{"formula": "BeCu2SiTe4", "sg": "I-4", "xc": "DFT (r2SCAN)", "formation energy per atom [eV atom⁻¹]": -0.21}
{"formula": "Zn3In2Te6", "sg": "R3", "case": "neutral Te vacancy, Te-rich", "xc": "r²SCAN+rVV10", "E_f [eV]": 1.70}
{"formula": "NiO48Rh8Sr7Te8", "sg": "P1", "xc": "hybrid DFT (HSE06)", "cell volume per atom [Å³/atom]": 13.9}
{"formula": "β-magnesium silicide", "case": "start: r²SCAN", "xc": "G0W0 from r²SCAN", "smallest direct quasiparticle gap from G0W0 on top of r2SCAN [eV]": 2.71, "energy of the minimum direct gap above Eg in r²SCAN-based G₀W₀ [eV]": 1.88, "expt.": "smallest direct gap 2.17 eV"}